PET-OMat-S (machine-learned potential) predicts that L12 InAg3 has an enthalpy of formation of 0.0 eV atom⁻¹. r2SCAN meta-GGA gives Mg2AlNbO6 in I4/m an enthalpy of formation of -2.8 eV atom⁻¹. HSE06 hybrid DFT predicts that Pt2NbMg in P4/mmm has an enthalpy of formation of -0.9 eV atom⁻¹. MACE-MPA-0 (machine-learned potential) gives ThAgLiK2O4 in Cm an enthalpy of formation of -2.1 eV atom⁻¹. r2SCAN meta-GGA predicts that Fe3NiB2 in Fmm2 has an enthalpy of formation of -0.2 eV atom⁻¹. DFT-LDA predicts that AlRuMn in P4/nmm has an enthalpy of formation of -0.3 eV atom⁻¹. DFT (PBEsol) predicts that CuNiSc in Imma has an enthalpy of formation of -0.4 eV atom⁻¹. r2SCAN+D3(BJ) gives magnesium hafnate (MgHfO3) in C2/m an enthalpy of formation of -3.3 eV atom⁻¹.